DFT results

BaMnPbBi (space group Imm2), +3.6% uniaxial strain along [001]
functional: DFT-PBE
total magnetic moment per atom: 0.01 μB/atom

La2FeAlO6 (space group P4/mmm), at 10 GPa
functional: DFT-PBE
total magnetic moment per atom: 0.25 μB/atom